Simulation summary

With r2SCAN meta-GGA, we obtain for Nd3Si2O8Cl [C2/c] (at 300 K) a median free path (heat carriers) of 16 nm, a median speed (heat carriers) of 2.6 km/s and a median lifetime (heat carriers) of 5.2 ps. Calculations on Ti3O [P-31c, no. 163] (at 600 kelvin) with r2SCAN meta-GGA yield a median free path (heat carriers) of 20 nm, a median speed (heat carriers) of 4.0 km/s and a median lifetime (heat carriers) of 5.0 ps. Calculations on CrV2MoO6 [R3] (at 600 K) with r2SCAN+U yield a median free path (heat carriers) of 27 nm, a median speed (heat carriers) of 3.9 km/s and a median lifetime (heat carriers) of 5.8 ps. With r2SCAN meta-GGA, we obtain for BiIn2IrO8 [Cmmm] (at 600 K) a median free path (heat carriers) of 24 nm, a median speed (heat carriers) of 2.9 km/s and a median lifetime (heat carriers) of 7.7 ps. Calculations on Hf2N2Se [P-3m1] (at 300 K) with r2SCAN meta-GGA yield a median free path (heat carriers) of 35 nm, a median speed (heat carriers) of 2.2 km/s and a median lifetime (heat carriers) of 16 ps. With r2SCAN meta-GGA, we obtain for V4Co5As5 [I-4, no. 82] (at 300 kelvin) a median free path (heat carriers) of 89 nm, a median speed (heat carriers) of 3.4 km/s and a median lifetime (heat carriers) of 22 ps. With r2SCAN+rVV10, we obtain for Cu2MoSe4 [I-42m, no. 121] (at 600 kelvin) a median free path (heat carriers) of 21 nm, a median speed (heat carriers) of 1.8 km/s and a median lifetime (heat carriers) of 9.7 ps. With r2SCAN meta-GGA, we obtain for TaNbO5 [Cc, no. 9] (at 600 kelvin) a median free path (heat carriers) of 4.1 nm, a median speed (heat carriers) of 2.5 km/s and a median lifetime (heat carriers) of 1.5 ps.